First-principles data

Task: estimate the r2SCAN result for HfPd5 (Cmmm).
Answer: net spin moment 0.0 μ_B/atom